Mg-Pt-Ga compound Mg8Pt2Ga in C2/m
functional: r2SCAN meta-GGA
absorption of a small sphere in water (400 to 700 nm): 16 μm²/μm³
absorption of a small sphere in water (700 to 1350 nm): 3.6 μm²/μm³

Sc4SiAsTe2 in P2/m
functional: r2SCAN meta-GGA
states at the Fermi level: 0.33 per eV per atom

Ca-Pd compound Ca13Pd2 in P-1
functional: r2SCAN meta-GGA
remark: metallic, and in good metals electrons carry most of the heat
bulk over shear modulus: 1.73
longitudinal sound speed: 4.00 km/s
transverse sound speed: 2.29 km/s
mean sound speed: 2.54 km/s
Debye temperature: 223 K
minimum lattice thermal conductivity: 0.42 W/(m K)

Cs2RbAlSb2 in Ibam
functional: r2SCAN+rVV10
formation energy: -0.59 eV per atom

Ag2BeSnTe4 (silver beryllium tin telluride) in I-42m
functional: HSE06+SOC
electron effective mass: 0.24 electron masses

kalicinite (KHCO3)
functional: r2SCAN+rVV10
shear modulus: 11.7 GPa
Young's modulus: 31.1 GPa
Poisson ratio: 0.33
density: 2.28 g/cm³
hydrostatic bulk modulus: 26.7 GPa
universal anisotropy index: 3.2
expt.: density 2.17 g/cm³ (kalicinite)

GeBrCl in P-1
functional: HSE06 hybrid DFT
calculated band gap: 3.34 eV

NiRh2Cu in I-4m2
functional: r2SCAN meta-GGA
largest spin moment within a sphere: 0.33 μB